Simulation summary

r2SCAN+rVV10 run on C6H18Cl4P2Si [P21/c] finished: C11 = 20.4 GPa, C12 = 6.7 GPa, C13 = 7.1 GPa, C22 = 18.4 GPa, C23 = 11.1 GPa, C33 = 20.0 GPa
r²SCAN run on gold antimonide (AuSb) [No. 225] finished: C11 = 186 GPa, C12 = 47.6 GPa, C44 = 9.1 GPa